Calculations on Mn on B's site in BN (F-43m) (charge +1, spin 1/2, about D2d symmetry, nucleus: B with 4 N at 1.54 to 1.57 Å, 2.61 Å from the atom with the most spin, mean of 4 alike) with r2SCAN on HSE06 geometries (remark: in a test radical the isotropic part was over 25% off the all-electron value) yield a ¹¹B isotropic HFCC of 15.4 MHz and a ¹¹B anisotropic hyperfine constant b (A∥ = a + 2b) of 2.15 MHz.

Calculations on CH2CHNH2* → CHCHNH2* + H* on the Al-terminated Ni2Al3(10-11) surface with harmonic transition-state theory on r2SCAN+rVV10//rev-vdW-DF2 (remark: the same calculation in rev-vdW-DF2 missed its lab check on barriers; a much lower path may exist) yield a base-10 logarithm of the forward reaction rate constant in s⁻¹ at 200 °C of -2.9, a base-10 logarithm of the forward reaction rate constant in s⁻¹ at 300 °C of 0.0, a base-10 logarithm of the forward reaction rate constant in s⁻¹ at 400 °C of 2.1, a log₁₀(k_−1/s⁻¹), reverse step, per site with θ = 1 for each reacting adsorbate, T = 300 °C of -0.2 and a log10 of the probability of reaction per surface impingement from the gas at 300 °C of 0.0.

Calculations on a Sb-on-Hf substitution in zircon-type hafnium silicate (charge 0, spin 1/2, about D2d symmetry, nucleus: Hf with 8 O at 2.11 to 2.26 Å, 6.59 Å from the atom with the most spin, mean of 4 alike) with PBEsol on HSE06 geometries (remark: this charge is never the stable one; the isotropic part lacks core polarization) yield a ¹⁷⁷Hf isotropic hyperfine parameter a_iso of 4.39 MHz and a ¹⁷⁷Hf dipolar HFC A_dip (A∥ = A_iso + 2A_dip) of 0.30 MHz.

With RPBE//r2SCAN+rVV10, we obtain for the reaction SnH4(g) + H* → SnH3* + H2(g) (exchange with a surface group; the two bonds swap partners) at a surface Sn atom next to Ge on Ge(001)-(2×1):H (2.56 nm² supercell) (remark: not checked against measurements) a ΔE_ads before reaction (negative if bound) of 0.19 eV, an energy change on going from the separated reactants to the separated products of -0.63 eV, an E(adsorbed products) − E(separated reactants), before desorption of -0.59 eV and an energy cost of desorbing the gaseous product from the surface of -0.04 eV.

Calculations on multilayer WSe2 (layers: 5, stacking: AbA CaC AcA CbC BcB) (anion positions in capital letters, lowest atomic plane first) with optB86b-vdW (remark: not checked against measurements; sensitive to the choice of valence shells) yield an interlayer adhesion energy per interface of 25.13 meV Å⁻².

With PBE0-D3(BJ)/SMD//B3LYP-D4, we obtain for the aqueous cleavage of the Ge-Ge bond of GeH-Ge at a corner of a ten-atom cage cut from germanium and capped with H, as on a (111) face (a cluster model of germanium) by HF2⁻ (3 further explicit waters, etchant at 1 mol/L, direct path with no adduct) (remark: this method missed its lab check; rough, as its top isn't a saddle; ωB97M-V's barriers for Ge and SiGe are far above those from measured etch rates) an activation free energy at 25 °C (largest rise from the reactants or any earlier minimum) of 160.9 kJ/mol and a log10 of the per-bond transition state theory rate in s⁻¹ at 25 °C in 1 M etchant of -15.4.

With HSE06 on r2SCAN geometries, we obtain for an O atom (bonded to 3 In and 1 Zn; to 2 In and 1 Zn without the defect; 2.69 Å from the defect) at an O vacancy (charge +2; the missing O was bonded to 2 In and 1 Zn; nearest metals Zn at 2.3 Å, In at 2.5 Å, In at 2.9 Å, Zn at 3.2 Å and In at 3.2 Å) in amorphous ternary oxide containing indium and zinc in a mole ratio of 5 to 1 (remark: such values missed their lab check; a learned potential made the glass) a NQCC C_Q for ¹⁷O of -3.99 MHz.

Calculations on an ordered alloy with Te substituting for 1 of 8 N atoms in aluminum nitride (P63mc, no. 186) (WZ structure, P3m1 Al8N7Te cell, charge state q = 0, tension ∥ [0001], other σij = 0) with GGA-PBEsol (remark: the structure may change to another form before the highest stress) yield a true stress at 10% tensile strain of 21.8 GPa, a true stress at 12.5% tensile strain of 17.3 GPa, a true stress at 15% tensile strain of 20.7 GPa, a true stress at 17.5% tensile strain of 23.1 GPa, a true stress at 20% tensile strain of 23.7 GPa and a true stress at 21.2% tensile strain of 23.6 GPa.

With r²SCAN, we obtain for W at the Σ11 (332)[1-10] STGB in fcc Cu (replacing Cu, 3.34 solute atoms per nm²) a smallest distance between two W atoms of 2.53 Å, a smallest distance between an tungsten atom and any copper atom of 2.62 Å, a net Bader charge of the W solute atom of 0.43 e and an increase in normal expansion over the pure, solute-free grain boundary of 0.07 Å.

Calculations on the Ga interstitial at the a-SiO2/a-InGaZnO4 interface, structural model 2 (0.9 Å into the amorphous InGaZnO4 from interface 2, bonded to 5 O at charge +3, bonded to 3 O + 1 Si at charge +1, Fermi level at the VBM of amorphous InGaZnO4, against α-Ga) with r²SCAN (remark: one site in one model; not converged with the cell's size; an unsure charge correction; not checked against measurements) yield a formation energy (q = +3) of -5.52 eV.

With r2SCAN+rVV10//rev-vdW-DF2, we obtain for SiIOC(CH3)(CHC(CH3)(O)) adsorbed on Ni/Si-terminated NiSi(010) (axes b < a < c) (remark: the same calculation in rev-vdW-DF2 missed its lab check) a formation energy relative to CH4(g), H2O(g), SiH4(g), HI(g) and H2(g) of 1.12 eV.

Calculations on the wet-etch step in which HCl in water breaks the Y-O bond of the Y2O3 cluster model YCl2(H2O)-OY(OH)2(H2O) (extra explicit H2O: 3, etchant: 1 mol/L, preassociated, pathway: metal binds incoming ligand first) with ωB97M-V/C-PCM//B3LYP-D4 (remark: this method missed its lab check; the change with temperature is unreliable; the metal has fewer neighbors than in many solids, so may react far more easily than its film; the metal may hold too few waters; ωB97M-V's barriers on metals are below measured ones; forms with a further bridge, which can be much lower, were left out) yield a decadic logarithm of the Eyring–Polanyi rate per bond in s⁻¹ at 80 °C with the pre-formed etchant complex at 1 mol dm⁻³ of 5.9.